Calculated properties

crystal  symmetry  functional  result
CuInAl4S8  F-43m  HSE  computed electronic band gap 1.86 eV
(11-23)-oriented Ca$_{2}$Hf$_{7}$O$_{16}$ surface  R-3, rhombohedral  r²SCAN  surface energy σ 1.08 J/m²
SnIrTe  P21/c  r2SCAN+rVV10  modulus of elasticity in shear 73 GPa; Young's modulus of elasticity 181 GPa
KCu$_{4}$Sb$_{2}$  R-3m, rhombohedral  Meep, on r2SCAN+rVV10  extinction ratio of the wire grid at 248 nm 22.8 dB; transmission of the wire grid at 248 nm 44 %